* Cd₄NaAs₃ [P4/mmm]: DFT-r2SCAN net magnetization 0.00 Bohr magnetons per atom
* BiPb₄ [R3̄m]: r²SCAN+rVV10 net magnetization 0.00 Bohr magnetons per atom
* Bi₂Mg₂Ca [P6₃/mmc]: r²SCAN+rVV10 net magnetization 0.00 Bohr magnetons per atom
* AlTh₂Ge₂ [P4/mbm]: DFT-PBEsol net magnetization 0.00 Bohr magnetons per atom
* TiO₂ [Pnnm]: DFT-r2SCAN net magnetization 0.00 Bohr magnetons per atom
* Hg₃GeF₆ [P2/m]: rev-vdW-DF2 net magnetization 0.00 Bohr magnetons per atom
* SnGa₂CsGe₃Te₂ [Amm2]: DFT-PBEsol net magnetization 0.00 Bohr magnetons per atom
* HgLi₉ [R3̄m]: DFT-r2SCAN net magnetization 0.00 Bohr magnetons per atom
* RhTe₂ [C2/m]: r²SCAN+rVV10 net magnetization 0.00 Bohr magnetons per atom
* Li2Ca(O2)2 [Pnnm]: DFT-r2SCAN net magnetization 0.00 Bohr magnetons per atom
* ZnCu₂GeO₄ [Pmn2₁]: r²SCAN+rVV10 net magnetization 0.00 Bohr magnetons per atom
* TcBa₂LiO₆ [Fm3̄m]: vdW-DF-cx net magnetization 0.00 Bohr magnetons per atom